(COS)(CO2)7 [P21], (114) surface; r²SCAN+rVV10; surface energy σ 0.11 J m-2